Simulation summary

According to r2SCAN+rVV10, Hg3ZnTe4 (mercury zinc telluride) (space group I-42m, #121) has an elastic modulus c11 of 57.3 GPa, an elastic modulus c12 of 39.0 GPa, an elastic modulus c13 of 39.2 GPa, an elastic modulus c33 of 57.1 GPa, an elastic modulus c44 of 22.2 GPa and an elastic modulus c66 of 22.7 GPa.
According to r2SCAN+rVV10, C6H12N2O5S (space group P-1, #2) has an elastic modulus c11 of 30.1 GPa, an elastic modulus c12 of 21.5 GPa, an elastic modulus c13 of 17.0 GPa, an elastic modulus c22 of 36.3 GPa, an elastic modulus c23 of 16.4 GPa and an elastic modulus c33 of 44.6 GPa.
At the r2SCAN+rVV10 level, Tl3Sr2USe6 (thallium strontium uranium selenide) (space group C2/m, #12) shows an elastic modulus c11 of 65.3 GPa, an elastic modulus c12 of 20.2 GPa, an elastic modulus c13 of 26.9 GPa, an elastic modulus c22 of 62.3 GPa, an elastic modulus c23 of 23.8 GPa and an elastic modulus c33 of 57.6 GPa.
According to r2SCAN, CoPt8 intermetallic (space group I4/mmm, #139) has an elastic modulus c11 of 387 GPa, an elastic modulus c12 of 173 GPa, an elastic modulus c13 of 220 GPa, an elastic modulus c33 of 341 GPa, an elastic modulus c44 of 108 GPa and an elastic modulus c66 of 65.3 GPa.
At the r2SCAN level, ZrCrAs2 (zirconium chromium arsenide) (space group P-3m1, #164) shows an elastic modulus c11 of 172 GPa, an elastic modulus c12 of 64.1 GPa, an elastic modulus c13 of 73.5 GPa, an elastic modulus c33 of 194 GPa, an elastic modulus c44 of 103 GPa and an elastic modulus c14 of -1.6 GPa.
At the r2SCAN level, CoZn6 (space group Fm-3m) shows an elastic modulus c11 of 129 GPa, an elastic modulus c12 of 91.3 GPa and an elastic modulus c44 of 69.1 GPa.
According to r2SCAN+U, SrMnF4 (strontium manganese fluoride) (space group I41/a, #88) (remark: elastically unstable) has an elastic modulus c16 of -40.1 GPa.
At the r2SCAN level, Rb3TlO3 (rubidium thallium oxide) (space group P21/c, #14) shows an elastic modulus c11 of 48.5 GPa, an elastic modulus c12 of 27.1 GPa, an elastic modulus c13 of 31.8 GPa, an elastic modulus c22 of 47.0 GPa, an elastic modulus c23 of 21.0 GPa and an elastic modulus c33 of 50.5 GPa.
According to r2SCAN, Y2ScHfN4 (yttrium scandium hafnium nitride) (space group P2/m, #10) has an elastic modulus c46 of 3.0 GPa.
At the r2SCAN level, LaAuGa6 intermetallic (space group P4/mmm, #123) shows an elastic modulus c11 of 114 GPa, an elastic modulus c12 of 68.7 GPa, an elastic modulus c13 of 60.2 GPa, an elastic modulus c33 of 145 GPa, an elastic modulus c44 of 51.8 GPa and an elastic modulus c66 of 35.1 GPa.
According to r2SCAN, Mg8Ni2Pd intermetallic (space group C2/m, #12) has an elastic modulus c46 of 10.4 GPa.
At the r2SCAN level, NbMnSb (niobium manganese antimonide) (space group F-43m, #216) shows an elastic modulus c11 of 203 GPa, an elastic modulus c12 of 63.0 GPa and an elastic modulus c44 of 70.4 GPa.
At the r2SCAN level, Cu6Al intermetallic (space group R-3, #148) shows an elastic modulus c15 of -44.8 GPa.
At the r2SCAN level, NbFeB3 (niobium iron boride) (space group Cmcm, #63) shows an elastic modulus c44 of 202 GPa, an elastic modulus c55 of 234 GPa and an elastic modulus c66 of 201 GPa.
According to r2SCAN, HfZr2IrAu2Al3 (space group Amm2) has an elastic modulus c11 of 236 GPa, an elastic modulus c12 of 127 GPa, an elastic modulus c13 of 121 GPa, an elastic modulus c22 of 235 GPa, an elastic modulus c23 of 102 GPa and an elastic modulus c33 of 236 GPa.
At the r2SCAN+U level, SrFe4O8 (strontium iron oxide) (space group P-1, #2) shows an elastic modulus c44 of 24.1 GPa, an elastic modulus c55 of 20.3 GPa, an elastic modulus c66 of 75.7 GPa, an elastic modulus c14 of -4.1 GPa, an elastic modulus c15 of 0.1 GPa and an elastic modulus c16 of 4.4 GPa.